When a substitutional Ni impurity at the Au site (NiAu) in tetragonal Ba₂Au (space group I4₁/amd) (1 out of 8) is calculated with r2SCAN, the cell length a is 9.436 Å, the unit-cell parameter c is 13.39 Å, the doped-site bond distance d_avg, averaged over the 6 nearest neighbours is 3.111 Å and the relative change in mean atomic volume is -1.743 %.